Calculated properties

crystal; space group; case; theory; remark; result
monoclinic HfO2(-111) bearing 2.3 terminal OH and 2.3 bridging OH per nm² (hydroxylated); -; "reaction O-SiH(NMe2)2* + H2O → O-SiH(NMe2)(OH)* + HNMe2 (co-reactant's ligand exchange; following O-H* + SiH(NMe2)3 → O-SiH(NMe2)2* + HNMe2; the grafted Si is bonded to one O of the surface), 1.31 nm² cell"; transition-state theory on r²SCAN+rVV10; "this method missed its lab check on barriers; a higher saddle may lie on the way; the barrier may be largely the molecule's release from another site"; "log10 of the rate of crossing the barrier in s⁻¹ (from the gas at 1 Torr, per free site, 400 °C) 3.5; log10 of the rate constant of crossing the barrier in s⁻¹ (from the adsorbed state, 100 °C) -1.3; log10 of the rate constant of crossing the barrier in s⁻¹ (from the adsorbed state, 200 °C) 1.5; log10 of the rate constant of crossing the barrier in s⁻¹ (from the adsorbed state, 300 °C) 3.3; log10 of the rate constant of crossing the barrier in s⁻¹ (from the adsorbed state, 400 °C) 4.6"
α-cristobalite SiO2(101) with 4.9 single silanols per nm²; -; "etch step (*O)2GeF2 + HF(g) + H2O(g) → (*O)GeF3 + *OH + H2O(g) (HF breaking the Ge-O back bond, with H2O as the proton's relay; once the site has reacted with 1 HF; Ge in place of the reacting Si atom), 1.63 nm² cell"; r²SCAN+rVV10; not checked against measurements; "co-adsorption energy of both molecules before reaction (negative if bound) -1.56 eV; reaction energy (from the separated reactants to the separated products) -0.32 eV; reaction energy (from the separated reactants to the adsorbed products, before desorption) -1.00 eV; desorption energy of the gaseous product 0.67 eV"
Re at the Σ5 (001) twist grain boundary in fcc Rh; -; most stable site, one solute atom per 0.72 nm²; DFT (r2SCAN); -; "shortest Re-Rh distance from the solute 2.60 Å; Bader charge of the Re solute 0.67 e; Voronoi volume of the Re solute 13.4 Å³"
Ru; P63/mmc; interstitial-substitutional N-P pair (P on the Ru site), 96-site supercell, 2.48 Å apart, sharing no host neighbours, N beside 5 Ru; PBEsol on rescaled r²SCAN geometries; "not checked against measurements; the interaction reaches far, so further shells and periodic images may matter"; binding energy (positive if they attract) 0.250 eV
surface obtained by adding 10.2 Cl atoms per nm² to pristine Si(100) with tilted dimers in p(2×2) order; -; one impact of a neutral 50 eV Ar atom, incident along the normal, aimed at a point 0.1 Å from the highest atom, which is Cl, on a line that passes 0.10 Å from Cl 1.0 Å above the top and 1.68 Å from Si at the top, slab at 0 K, depths below the host's highest atom, negative above it; r²SCAN molecular dynamics; one trajectory, not a mean; "distance from the projectile to its nearest atom (at 61.7 fs) 2.95 Å; distance from the projectile to its nearest atom (at 102.9 fs) 3.18 Å; distance from the projectile to its nearest atom (at 144.9 fs) 3.87 Å"
4H-SiC; P63mc; C_i–O_i, 4H polytype, charge -1, Cs symmetry, local vibrational mode: the 5th highest of 5 found about its light atoms, in a phonon gap; DFT (r2SCAN); -; "share of the mode's kinetic energy (on a Si 1.92 Å from the defect's O) 0.16; share of the mode's kinetic energy (on the defect's C) 0.12; share of the mode's kinetic energy (on a C 1.41 Å from the defect's C) 0.10; share of the mode's kinetic energy (on a nearby C, the higher in share of 2 such) 0.09; share of the mode's kinetic energy (on a nearby C, the lower in share of 2 such) 0.07; share of the mode's kinetic energy (on the defect's O) 0.07"
m-ZrO2(-111) with a fluorinated surface holding 18.0 F atoms per nm²; -; etch step *ZrF4 + HCl(g) → *ZrF4-Cl + H (on 1 O), where Cl is shared with Zr (HCl splitting its H-Cl bond), at a site with one Zr that starts bonded to O at 1.97, O at 1.99, O at 2.24, F at 2.02, F at 2.07, F at 2.16 and F at 2.36 Å, 1.33 nm² cell; r²SCAN+rVV10; "not checked against measurements; the product is barely a minimum; the surface is metastable, as it has a lower form"; reaction energy (from the separated reactants to the product) 1.02 eV
theta-Al2O3; C2/m; Hf on Al's site, charge 0, spin 1/2, on the Al site with 6 O at a mean 1.93 Å, about Cs symmetry, nucleus: Al with 4 O at 1.76 to 1.79 Å, 3.0 Å from the atom with the most spin, mean of 2 alike; DD-PBE0 on HSE06 geometries; -; net spin on the atom (in its Voronoi cell) 0.086 electrons
amorphous InGaZnO4 with 6.9 OH groups/nm²; -; "surface O atom (bonded to 2 Zn, and to Zr of the adsorbate; 0.3 Å below the adsorbate-free surface's top heavy atom) beside the adsorbed product of the step O-H* + O-ZrCl3* → (O)2ZrCl2* + HCl (earlier: ZrCl4 binds at O-H and loses Cl as HCl), coverage 0.86 per nm²"; r²SCAN ΔSCF on r²SCAN+rVV10 geometries; "its lab check passed, but had no case like this; one small patch, and a learned potential made the glass; the surface is metastable, as it has a lower form; the product may have lower forms"; "core-level O 1s binding energy (from the vacuum level of the adsorbate-free surface, calibrated to one measured line) 534.70 eV; core-level O 1s binding-energy shift (relative to the substrate's own line) 0.15 eV; initial-state part of the O 1s shift (relative to the substrate's own line) -0.12 eV; final-state (screening) part of the O 1s shift (relative to the substrate's own line) 0.27 eV"
β-Si3N4(10-10) termination carrying 4.5 NH2 + 4.5 NH per nm²; -; B atom (bonded to 3 Cl, and to N of the surface) of intact adsorbed BCl3, coverage 0.76 per nm²; HSE06 ΔSCF on r²SCAN+rVV10 geometries; its lab check passed, but had no case like this; core-level B 1s binding energy (from the vacuum level of the adsorbate-free surface, calibrated to one measured line) 197.00 eV
pristine W(110); -; "C atom (bonded to 2 H, N and C; one of 2 alike) of intact adsorbed SiMe3(NEt2), coverage 0.88 per nm²"; RPBE ΔSCF on r²SCAN+rVV10 geometries; its lab check passed, but had no case like this; core-level C 1s binding energy (from the Fermi level, calibrated to one measured line) 285.85 eV
zinc-blende GaAs; F-43m; Sn on Ga's site next to a vacancy of Ga, charge -1, spin 1/2, about C1 symmetry, nucleus: As with 4 Ga at 2.45 to 2.48 Å, 4.09 Å from the atom with the most spin; PBEsol on HSE06 geometries; "probably depends on the cell's size; sensitive to the k-mesh"; "quadrupole coupling eQVzz/h of ⁷⁵As 8.64 MHz; net spin on the atom (in its Voronoi cell) 0.040 electrons"